At the RPBE on r2SCAN geometries level, the Al primary knock-on atom (PKA) in aluminium arsenide [F4̄3m] (bonded to 4 As, 144-atom cell at 0 K, kicked about 3° off [111], 3° from pointing at a bonded neighbour, on a line that passes 0.1 Å from the As atom 2.5 Å ahead, one trajectory after a recoil of 24.8 eV) (remark: not checked against measurements) shows a stored defect energy after relaxation of 9.98 eV. According to DFT-r2SCAN, defect complex V_O + 2 H near the heterointerface of an amorphous Al₂O₃ film on amorphous SiO₂ (0.5 Å into the amorphous SiO2 from interface 1) (remark: one site in one model; a lower state of another sort isn't counted; the passivant doesn't stay bonded at the defect; includes a wider rearrangement of the stack; an unsure charge correction; not checked against measurements) has an E_bind (>0 if bound) with respect to 2 separate H_i at 4.3 Å inside a-SiO₂, E_F at the a-Al₂O₃ valence-band maximum of 0.07 eV.